With TASK on r²SCAN geometries, we obtain for ZnO:Ta (P6_3mc, N_Ta = 8.8×10²⁰ cm⁻³, substitutional on 2.08% of the Zn sublattice) (periodic array of neutral dopants, at the undoped r2SCAN lattice, site symmetry 3m, no spin-orbit coupling) (remark: not checked against measurements) a mean energy of the second-lowest Ta d level in the conduction band (above the valence band edge) of 5.79 eV, a bottom of the second-lowest Ta d level in the conduction band (above the valence band edge) of 5.68 eV, a top of the second-lowest Ta d level in the conduction band (above the valence band edge) of 6.10 eV, a filling of the second-lowest Ta d level in the conduction band of 0.0 % and a share on Ta of the second-lowest Ta d level in the conduction band of 53 %.
Calculations on P42/mnm SnO2 with [Ta_Sn] = 1.1×10²¹ cm⁻³ (4.17% of Sn sites) (periodic array of neutral dopants, at the undoped r2SCAN lattice, no spin-orbit coupling) with HSE06 on r²SCAN geometries (remark: not checked against measurements) yield a mean energy of the second-lowest Ta d level in the conduction band (above the valence band edge) of 5.67 eV, a bottom of the second-lowest Ta d level in the conduction band (above the valence band edge) of 5.47 eV, a top of the second-lowest Ta d level in the conduction band (above the valence band edge) of 5.81 eV, a filling of the second-lowest Ta d level in the conduction band of 0.0 % and a share on Ta of the second-lowest Ta d level in the conduction band of 69 %.
With HSE06 on r²SCAN geometries, we obtain for P42/mnm SnO2 with [Ta_Sn] = 1.7×10²¹ cm⁻³ (6.25% of Sn sites) (periodic array of neutral dopants, at the undoped r2SCAN lattice, no spin-orbit coupling) (remark: not checked against measurements) a mean energy of the second-lowest Ta d level in the conduction band (above the valence band edge) of 5.69 eV, a bottom of the second-lowest Ta d level in the conduction band (above the valence band edge) of 5.42 eV, a top of the second-lowest Ta d level in the conduction band (above the valence band edge) of 5.85 eV, a filling of the second-lowest Ta d level in the conduction band of 0.0 % and a share on Ta of the second-lowest Ta d level in the conduction band of 67 %.
With TASK on r²SCAN geometries, we obtain for SnO2 (space group P42/mnm) with 2.08% of the Sn atoms replaced by Ta (5.7×10²⁰ cm⁻³) (periodic array of neutral dopants, at the undoped r2SCAN lattice, no spin-orbit coupling) (remark: not checked against measurements) a mean energy of the second-lowest Ta d level in the conduction band (above the valence band edge) of 4.89 eV, a bottom of the second-lowest Ta d level in the conduction band (above the valence band edge) of 4.64 eV, a top of the second-lowest Ta d level in the conduction band (above the valence band edge) of 5.06 eV, a filling of the second-lowest Ta d level in the conduction band of 0.0 % and a share on Ta of the second-lowest Ta d level in the conduction band of 63 %.